r²SCAN+U gives beta-MnTe₂O₅ (remark: without LO-TO splitting) a highest zone-center phonon frequency of 785 cm-1.